FePt2Ni (P4/mmm), ε_biax = +2% in the (110) plane by EAM (force field) -> energy difference ΔE with respect to the unstrained lattice 8.451 meV per atom, avg. in-plane stress (+ = tension) 5.362 GPa
CoNiGeSi (P21), +1% biaxial strain in the (001) plane by PET-OMat-S (machine-learned potential) -> energy difference ΔE with respect to the unstrained lattice 1.667 meV per atom, avg. in-plane stress (+ = tension) 2.223 GPa
Li2ZnTiH8 (P-1), ε_[001] = -3%, uniaxial by PET-OMat-S (machine-learned potential) (remark: doubtful: it relaxed to a cell whose proportions differ from the given one's by over 8%) -> energy difference ΔE with respect to the unstrained lattice -0.344 meV per atom, uniaxial tensile stress (negative in compression) -0.546 GPa
SnPb2S3 (Immm), +4.5% biaxial strain parallel to (001), zero out-of-plane strain by PBE -> energy difference ΔE with respect to the unstrained lattice 37.91 meV per atom, avg. in-plane stress (+ = tension) 4.596 GPa
calcite-type scandium orthoborate, +3.6% [0001]/[1-100] shear strain by revPBE -> energy difference ΔE with respect to the unstrained lattice 2.956 meV per atom, shear stress τ 2.496 GPa
TiNbO4 (Cmmm), +4.5% shear strain between [001] and [010] by SevenNet-l3i5 (machine-learned potential) -> energy difference ΔE with respect to the unstrained lattice 6.241 meV per atom, shear stress τ 3.846 GPa
cubic SrNbO3, +2.4% [111] uniaxial strain, lateral dimensions fixed by PBEsol -> energy difference ΔE with respect to the unstrained lattice 5.593 meV per atom, uniaxial tensile stress (negative in compression) 6.067 GPa
BaFe2TiO6 (R3), +2% [0001] uniaxial strain, lateral dimensions fixed by rigid-ion Morse (force field) -> energy difference ΔE with respect to the unstrained lattice 3.750 meV per atom, uniaxial tensile stress (negative in compression) 4.978 GPa
CdZnSeTe (R3m), ε_biax = +2.4% in the (10-10) plane by r2SCAN -> energy difference ΔE with respect to the unstrained lattice 8.172 meV per atom, avg. in-plane stress (+ = tension) 1.875 GPa
MgZn3O4 (P3m1), +1.6% biaxial strain in the (0001) plane, other dimensions held by PET-OMat-S (machine-learned potential) -> energy difference ΔE with respect to the unstrained lattice 5.591 meV per atom, avg. in-plane stress (+ = tension) 4.409 GPa
ordered SnS1.75Se0.25 (Cm), ε_biax = -3% in the (100) plane by PBE+D3(BJ) -> energy difference ΔE with respect to the unstrained lattice 20.12 meV per atom, avg. in-plane stress (+ = tension) -4.866 GPa
Y4Al4Ge3Si (Amm2), ε_biax = +2% in the (001) plane by PET-MAD-S 1.6 (machine-learned potential) -> energy difference ΔE with respect to the unstrained lattice 8.368 meV per atom, avg. in-plane stress (+ = tension) 3.248 GPa
cubic lanthanum aluminum oxide, -4.5% [111] uniaxial strain, lateral dimensions fixed by TPSS -> energy difference ΔE with respect to the unstrained lattice 32.97 meV per atom, uniaxial tensile stress (negative in compression) -22.06 GPa
tetragonal moly disilicide, ε_[001] = +1.2%, uniaxial by PET-MAD-S 1.6 (machine-learned potential) -> energy difference ΔE with respect to the unstrained lattice 2.705 meV per atom, uniaxial tensile stress (negative in compression) 5.305 GPa
BiSbTe3, sheet, both in-plane lattice constants changed by +1.5% by SevenNet-0 (machine-learned potential) -> energy difference ΔE with respect to the unstrained lattice 1.901 meV per atom, mean in-plane 2D stress (positive = tensile) 0.589 N/m
In3P2As (Pmm2), ε_biax = +1% in the (001) plane by GFN1-xTB (tight binding) -> energy difference ΔE with respect to the unstrained lattice 1.027 meV per atom, avg. in-plane stress (+ = tension) 0.622 GPa